Simulation summary

coincidence interface of Mo(110) with Ta-terminated WC-type TaN(0001), matched at 15:14 surface cells, rotated by 0.4°, TaN strained by 1.4% and -0.7%
functional: r2SCAN+rVV10
remark: not checked against measurements; an idealized interface
W_sep, cleavage plane in Mo behind its interfacial layer: 6.72 J/m²